Simulation summary

r²SCAN predicts that MoWV [C2/m, No. 12] has a states at the Fermi level per eV per atom of its element (V 3d) of 0.61, a states at the Fermi level per eV per atom of its element (W 5d) of 0.30 and a states at the Fermi level per eV per atom of its element (Mo 4d) of 0.30. r²SCAN predicts that TaLa4N5 [I4, No. 79] has a states at the Fermi level per eV per atom of its element (La 5d) of 0.57, a states at the Fermi level per eV per atom of its element (La 4f) of 0.078, a states at the Fermi level per eV per atom of its element (Ta 5d) of 0.17 and a states at the Fermi level per eV per atom of its element (N 2p) of 0.056. r²SCAN gives Ga2TiZr2 [Immm, No. 71] a states at the Fermi level per eV per atom of its element (Zr 4d) of 0.74, a states at the Fermi level per eV per atom of its element (Ti 3d) of 1.00, a states at the Fermi level per eV per atom of its element (Ga 4s) of 0.014 and a states at the Fermi level per eV per atom of its element (Ga 4p) of 0.20. r²SCAN gives Al7Fe2MgLa [Pbam, No. 55] a states at the Fermi level per eV per atom of its element (La 5d) of 0.25, a states at the Fermi level per eV per atom of its element (La 4f) of 0.14, a states at the Fermi level per eV per atom of its element (Fe 3d) of 0.97 and a states at the Fermi level per eV per atom of its element (Al 3p) of 0.22. r²SCAN predicts that AlGaAu3Cu [P21/m, No. 11] has a states at the Fermi level per eV per atom of its element (Cu 3d) of 0.084, a states at the Fermi level per eV per atom of its element (Au 5d) of 0.069, a states at the Fermi level per eV per atom of its element (Ga 4s) of 0.11, a states at the Fermi level per eV per atom of its element (Ga 4p) of 0.32 and a states at the Fermi level per eV per atom of its element (Al 3p) of 0.27. r²SCAN predicts that Y2HfAl9 [P4/mmm] has a states at the Fermi level per eV per atom of its element (Y 4d) of 0.31, a states at the Fermi level per eV per atom of its element (Hf 5d) of 0.46 and a states at the Fermi level per eV per atom of its element (Al 3p) of 0.14. r²SCAN+U predicts that IrCoAsO6 [P-31c, No. 163] has a states at the Fermi level per eV per atom of its element (Co 3d) of 0.023, a states at the Fermi level per eV per atom of its element (Ir 5d) of 0.60, a states at the Fermi level per eV per atom of its element (As 4s) of 0.019, a states at the Fermi level per eV per atom of its element (As 4p) of 0.011 and a states at the Fermi level per eV per atom of its element (O 2p) of 0.088. r²SCAN gives Co2HfSiC [Cmcm, No. 63] a states at the Fermi level per eV per atom of its element (Hf 5d) of 0.53, a states at the Fermi level per eV per atom of its element (Co 3d) of 0.41, a states at the Fermi level per eV per atom of its element (Si 3p) of 0.091 and a states at the Fermi level per eV per atom of its element (C 2p) of 0.092.